Simulation summary

compound; space group; case; functional; remark; result
cuprite (Cu2O); -; Cl_O–Cl_O center, in its lowest form at each charge; hybrid DFT (HSE06); "the supercell may bias an open shell's anisotropy; not checked against measurements"; "lowest principal value of the force dipole tensor at defect charge q = -1, Fermi level at the top of the valence band (positive when it dilates the crystal) -6.4 eV; second-largest principal value of the elastic dipole tensor Pij at q = -1 with the Fermi level at the valence band edge (positive sign for expansion) -1.7 eV; maximum eigenvalue of the elastic dipole tensor Pij for q = -1 and EF = E_VBM (positive = expansive) 2.3 eV"
NH2 adsorbed on bare 4H-SiC(11-20); -; coverage 0.93 per nm², intact; r2SCAN+rVV10; -; "net charge of the adsorbed species by Bader partitioning -0.79 e; ΔE_vac on adsorption -0.05 eV; absolute value of the Hirshfeld magnetic moment on the adsorbate 0.00 μ_B"
monoclinic As2Se3; P21/c, No. 14; Gd_As defect, on the 4e site with 3 Se neighbours at a mean 2.42 Å; hybrid DFT (HSE06); this charge state isn't settled; "dNN(Gd–Se) at q = +2 2.82 angstrom; Gd dopant offset from the lattice site at q = +2 1.23 angstrom; dNN(Gd–Se) at q = 0 2.78 angstrom; Gd dopant offset from the lattice site at q = 0 0.77 angstrom; dNN(Gd–Se) at q = -2 2.83 angstrom; Gd dopant offset from the lattice site at q = -2 0.76 angstrom"
hydrogen-passivated Si(100)-2×1 surface with one hydrogen atom on each dimer atom; -; etch step (*Si)2(*SiH)Si• + PF5(g) → (*Si)2(*SiH)SiF + PF4(g) (the dangling bond taking F from PF5), 1.18 nm² cell; r2SCAN+rVV10; other bonds change too; "transition-state shift in the cell's outward dipole moment, referenced to the surface before the step -0.48 e Å; transition-state Hirshfeld charge of the reacting silicon atom 0.09 e; transition-state Hirshfeld charge of the reacting phosphorus atom 0.45 e; transition-state Hirshfeld charge of the reacting fluorine atom -0.15 e"
interstitial O near the interface of amorphous HfO2 on amorphous InGa3Zn2O8; -; 5.9 Å into the amorphous InGa3Zn2O8 from interface 1, bonded to 1 Ga + 1 O + 1 Zn at charge 0, bonded to 3 Ga at charge -2; hybrid DFT (HSE06); one site in one model; "total spin magnetization in charge state 0 0.00 μ_B; shortest bond distance from the O atom, to a neighboring O, charge state 0 1.444 angstrom; atomic charge of O in the intrinsic atomic orbital basis, charge state 0 -0.53 e"
the gas-phase ion-pair formation e⁻ + Co(NH2)(cod) → Co(NH2)⁻ + cod⁺ + e⁻; -; cod: 1,5-cyclooctadiene; r2SCAN-D4//ωB97X-D3(BJ); not checked against measurements; thermodynamic threshold energy at 0 K 9.72 eV
slab model of the monoclinic ZrO2 (-111) surface (P21/c, free-standing, 6 cation layers); -; with 2 H2O taken up on each face, doped with 1 Al for Zr and 1 interstitial H per 44 Å² cell, dopants in the second cation layer; r2SCAN on r2SCAN+rVV10 geometries; not checked against measurements; Al solution energy with α-Al2O3 and H2O as reactants and monoclinic ZrO2 as product 1.014 eV per Al
an As vacancy near the interface of pseudomorphic In0.5Ga0.5As on InP(001); -; 6.6 Å into the In0.5Ga0.5As from interface 1, at a site bonded to 2 Ga + 2 In; hybrid DFT (HSE06); "one site in one model; one charge is only metastable; this method missed its lab check; includes rebonding"; "vertical CTL from q = +2 to q = +1 with respect to the In0.5Ga0.5As VBM 0.16 eV; relaxation energy after the vertical transition from charge +2 to +1 0.71 eV; total mass-weighted displacement, +2/+1 8.4 amu^½ Å"
AlN(10-10) whose top Al and N atoms carry one NH2 and one H respectively, after Br has displaced 4.3 NH2 per nm²; -; 0.93 nm² cell; r2SCAN+rVV10; from a provisional projection; "ICOHP_avg,before of retained Al–N back bonds for surface Al that ends up bonded to 1 added Br -5.41 eV; final-state average ICOHP of the unbroken back bonds to N of surface Al atoms having 1 added Br neighbors -5.54 eV"
AlH3(N(CH3)3) on Al-precovered Mo(110), 14.3 Al per nm²; -; 1.12 nm² cell; r2SCAN+rVV10//rev-vdW-DF2; "the same calculation in rev-vdW-DF2 missed its lab check on clean surfaces; an adsorbed state may be short-lived; it may split as it lands"; adsorption energy penalty vs. the clean surface (positive = weaker binding) 1.82 eV
(101)-oriented alpha-cristobalite SiO2 with a silanol number of 4.9 OH/nm2 (all single silanols); -; reaction O-H* + BCl3 + MeNH2 → O-BCl2* + MeNH2·HCl (first ligand exchange), 1.63 nm² cell; RPBE//r2SCAN+rVV10; "r2SCAN+rVV10 missed its lab check on barriers; a barrierless path may exist; a higher saddle may lie on the way; the saddle covers only a later part of the step; the saddle covers only part of the step"; ΔE‡_rev (adsorbed products → TS) 0.24 eV
amorphous In-Zn oxide (In:Zn = 2:1); -; O atom (bonded to 2 In and 1 Zn at 1.89 to 2.21 Å), defect-free, quenched sample 6; LAK on r2SCAN geometries; "such values missed their lab check; a learned potential made the glass"; nuclear quadrupole coupling constant C_Q of ¹⁷O 4.25 MHz